Simulation summary

* gas-phase dissociative ionization e⁻ + CoCp(C4H6) → Co(C4H6)⁺ + Cp + 2 e⁻, ligand: butadiene: PBE0-D3(BJ)//ωB97X-D3(BJ) (remark: not checked against measurements) thermochemical onset at 0 K 10.06 eV
* the sublimation Zn2(C7H21N2SSi2)2(Me)2(s) → Zn2(C7H21N2SSi2)2(Me)2(g) (C7H21N2SSi2 has SMILES C[S+]([N-][Si](C)(C)C)[N-][Si](C)(C)C), molecular crystal, space group P21/c, 4 formula units per primitive cell: r2SCAN+rVV10//rev-vdW-DF2 (remark: the same calculation in rev-vdW-DF2 missed its lab check on differences between like compounds) sublimation energy excluding zero-point and thermal contributions 135.9 kJ mol⁻¹, heat of sublimation at 298 K (approximated as static energy − 2RT) 130.9 kJ mol⁻¹
* amorphous In-Ga-Zn oxide (In:Ga:Zn = 1:4:1), O atom (bonded to 1 In and 2 Ga; 2.84 Å from the defect) at an O vacancy (charge +2; the missing O was bonded to 1 In and 2 Ga; nearest metals In at 1.8 Å, Ga at 2.2 Å, Ga at 2.5 Å, In at 3.2 Å and Ga at 3.5 Å): HSE06 on r2SCAN geometries (remark: such values missed their lab check; a learned potential made the glass; includes a lasting rearrangement of the glass) NQCC C_Q for ¹⁷O 5.42 MHz
* a-Sn-Zn-O (Sn:Zn = 1:2) containing an H_i defect, 154-atom sample no. 3: r2SCAN (remark: a learned potential made the glass; not checked against measurements; the RPA puts such levels lower in energy) level depth EC − ε(+1/-1) with each charge at its own most stable site (charge -1 limited to the hydride form) -0.94 eV, EC − ε(+1/-1) with each charge state at its lowest-energy site -0.52 eV
* Al/Al(111), single adatom at a B-type step with alternating Al and Ta edge atoms: transition-state theory on PBEsol with r2SCAN+rVV10's prefactor (remark: the same calculation in r2SCAN+rVV10 missed its lab check on barriers; the added element's arrangement is assumed; the prefactor is assumed, and may be tenfold off; only a scale, as the barrier is under 3 kT) push-out rate per path for descending the step at 250 °C 2.3e+11 s⁻¹, push-out rate per path for descending the step at 400 °C 4e+11 s⁻¹
* amorphous Ga2O3, O atom (bonded to 3 Ga; 3.44 Å from the defect) at interstitial H (charge -1; as a hydroxyl; nearest metals Ga at 2.4 Å, Ga at 2.4 Å, Ga at 2.9 Å, Ga at 3.3 Å and Ga at 3.4 Å): r2SCAN (remark: such values missed their lab check; a learned potential made the glass; metals trap two of the electrons; includes a lasting rearrangement of the glass) NQCC C_Q for ¹⁷O 5.58 MHz, quadrupolar asymmetry 0.63
* amorphous indium gallium oxide with an atomic In:Ga ratio of 1:2, Ga atom (bonded to 4 O; 2.48 Å from the defect) at interstitial H (charge -1; as a hydroxyl; nearest metals Ga at 2.4 Å, Ga at 2.5 Å, Ga at 2.8 Å, In at 2.9 Å and In at 3.2 Å): r2SCAN (remark: not checked against measurements; a learned potential made the glass; metals trap two of the electrons, and in HSE06 such forms are almost never as stable as charge +1; includes a lasting rearrangement of the glass; without the cell's charged background, about 0.2 eV higher per unit of positive charge; with the core hole its sign may differ) initial-state ΔBE(Ga 1s) vs. the Ga mean in the defect-free film -0.48 eV, initial-state Ga 1s core-level binding energy shift relative to the same atom in the defect-free structure -0.03 eV
* product complex formed when WBr₅ is protonolyzed by HN(CH₃)₂ in the gas phase to W(N(CH₃)₂)Br₄ and HBr, doublet: PBE0-D3(BJ)//ωB97X-D3(BJ) (remark: not checked against measurements; strong spin-orbit coupling is left out) 298 K enthalpy referenced to the isolated reactants -27.2 kJ mol⁻¹
* (100) silicon with a 2×1 dimer reconstruction and every dimer atom singly H-terminated, etch step H2O2(g) → H2O (near the surface, with no covalent bond to it) + O (on the site's neighbour Si and a further Si), with the surface's Si-Si parted (the first reaction of H2O2 near the C-Si back bond of (*Si)2(*SiH)CH; C in place of the reacting Si atom), 1.18 nm² cell: HSE06-D3(BJ)//r2SCAN+rVV10 with a ωB97M-V cluster correction (remark: r2SCAN+rVV10 missed its lab check on barriers; another bond may react more easily) forward barrier from the adsorbed state 1.02 eV, relative TS energy (separated reactants = 0) 0.66 eV, Ea (reverse) 6.42 eV, overall energy barrier (largest rise from any state to a later one) 1.02 eV
* adsorbate-free Ta(110) surface, ordered monolayer of the phosphonic acid C10H6F17O3P (R-PO(OH)2 → RPO3* + H2, R = 1H,1H,2H,2H-perfluorodecyl): BEEF-vdW on rev-vdW-DF2 geometries (remark: not checked against measurements; a small difference, which magnifies errors) energy change per molecule added on taking the packing density from 2.61 to 3.26 per nm² (negative if energy is released) -5.9 eV, energy change per molecule added on taking the packing density from 3.26 to 3.72 per nm² (negative if energy is released) -3.1 eV
* boron nitride (BN) in P6₃/mmc, layered hexagonal structure, in shear on (10-10) along [-12-10], other stresses relaxed: r2SCAN+rVV10 (remark: past the first instability in r2SCAN+rVV10) gap between the layers (at 24.5% shear strain) 3.186 Å, gap between the layers (at 28% shear strain) 3.166 Å, gap between the layers (at 31.5% shear strain) 3.128 Å, gap between the layers (at 35% shear strain) 3.099 Å, gap between the layers (at 38.5% shear strain) 3.050 Å, gap between the layers (at 42% shear strain) 2.997 Å
* HZO (HfZrO₄) in Pc, Co dopant on a Hf site (CoHf), polar orthorhombic phase, Hf and Zr in alternate (001) planes, charge -1, spin 2, about C1 symmetry, nucleus: Co with 6 O at 1.86 to 2.22 Å, part of the defect and with the most spin: PBEsol on HSE06 geometries Voronoi spin population of the atom 2.925 electrons